Computed values

ZrTi₅VN₇ [R3m, No. 160] was studied in DFT-r2SCAN, where its atomic volume equals 9.7 Å³/atom.
Within MACE-MPA-0 (machine-learned potential), RuSrO₃ [P6₃mc, No. 186] is found to have an E_form of -1.87 eV atom⁻¹.